Simulation summary

When C4H4O2 (space group P21, #4) (P = 1.5 GPa) is calculated with DFT (LDA) (remark: doubtful), the hole effective mass mh* harmonically averaged over directions is 2.584 mₑ.
We ran DFT-PBEsol on Na3PO4 (space group I-42m, #121) (in the Ag3PO4 lattice) and found that its hole effective mass mh* harmonically averaged over directions is 4.897 mₑ.
We ran DFT-PBEsol on Al6GaInSb8 (space group Cm, #8) and found that its hole effective mass mh* harmonically averaged over directions is 0.149 mₑ.
We ran r²SCAN+rVV10 on PbSrCu2Lu2S6 (space group Amm2, #38) and found that its hole effective mass mh* harmonically averaged over directions is 1.198 mₑ.
When K2NiF4-type SnSr2O4 (space group I4/mmm, #139) (P = 6 GPa) is calculated with MVS, the hole effective mass mh* harmonically averaged over directions is 1.369 mₑ.
When C7H8P4Te (space group P21, #4) is calculated with EV93, the hole effective mass mh* harmonically averaged over directions is 0.810 mₑ.
We ran DFT-PBEsol on Mg4Zn3O7 (space group R3m) (-4.5% biaxial strain in the (11-20) plane, other dimensions held) and found that its hole effective mass mh* harmonically averaged over directions is 1.192 mₑ, its strain energy is 57.13 meV atom⁻¹ and its mean in-plane stress σ∥ (positive = tensile) is -23.32 GPa.
We ran r²SCAN+rVV10 on C6H4BrNO3 (space group P21/c, #14) (P = 3 GPa) (remark: doubtful) and found that its hole effective mass mh* harmonically averaged over directions is 1.212 mₑ.
We ran DFT-r2SCAN on TlIBr6 (space group P-1, #2) and found that its hole effective mass mh* harmonically averaged over directions is 1.097 mₑ.
We ran SCAN on BiCsF4 (space group C2, #5) (remark: doubtful) and found that its hole effective mass mh* harmonically averaged over directions is 2.432 mₑ.
When SrTe3 (space group P-421m, #113) is calculated with GLLB-SC, the hole effective mass mh* harmonically averaged over directions is 1.125 mₑ.
We ran N12 on In3Os (space group P42/mnm, #136) and found that its hole effective mass mh* harmonically averaged over directions is 0.385 mₑ.
We ran r²SCAN+D3(BJ) on C10H4As2S2 (space group P21/c, #14) (remark: doubtful) and found that its hole effective mass mh* harmonically averaged over directions is 4.446 mₑ.
When BaSbS2F (space group P21/c) is calculated with rVV10, the hole effective mass mh* harmonically averaged over directions is 2.533 mₑ.
We ran mBJ on AuSrO2 (space group C2/m, #12) (uniaxial [010] strain of -1%) and found that its hole effective mass mh* harmonically averaged over directions is 0.847 mₑ.
When CsKPb2As2 (space group P3m1) is calculated with WC, the hole effective mass mh* harmonically averaged over directions is 0.399 mₑ.
We ran LAK on Sn3HfO8 (space group C222, #21) (remark: doubtful) and found that its hole effective mass mh* harmonically averaged over directions is 3.185 mₑ.
When HfSn2SSe5 (space group P3m1, #156) is calculated with LAK, the hole effective mass mh* harmonically averaged over directions is 0.610 mₑ.
We ran rev-vdW-DF2 on SnIBr2 (space group C2/m, #12) and found that its hole effective mass mh* harmonically averaged over directions is 2.442 mₑ.
When Pb2SnZnS4 (space group Pm) is calculated with DFT-PBEsol (remark: doubtful), the hole effective mass mh* harmonically averaged over directions is 0.544 mₑ.
When BiAuCs2 (space group Cmcm, #63) is calculated with DFT-PBEsol, the hole effective mass mh* harmonically averaged over directions is 1.119 mₑ, the arithmetic mean of the Voigt and Reuss shear moduli is 4.25 GPa, the modulus of elasticity (Hill average) is 11.44 GPa, the ν (Hill average) is 0.347 and the polycrystalline P-wave velocity is 1.661 km/s.
When ordered MgS0.125Se0.875 (space group P3m1, #156) is calculated with DFT-PBEsol, the hole effective mass mh* harmonically averaged over directions is 0.688 mₑ.
We ran TASK on CaSnO3 (space group R-3) (-4.5% biaxial strain in the (0001) plane) (remark: doubtful) and found that its hole effective mass mh* harmonically averaged over directions is 2.677 mₑ.
We ran DFT (LDA) on Bi2CN2O2 (space group P-3m1) and found that its hole effective mass mh* harmonically averaged over directions is 0.952 mₑ, its arithmetic mean of the Voigt and Reuss shear moduli is 26.60 GPa, its modulus of elasticity (Hill average) is 73.98 GPa, its C11 is 148.8 GPa and its C12 is 84.45 GPa.